Task: estimate the r²SCAN result for Ca2CoAlO6 [C2/m].
Answer: mean bond length between the Co site and its 6 nearest neighbours 1.852 Å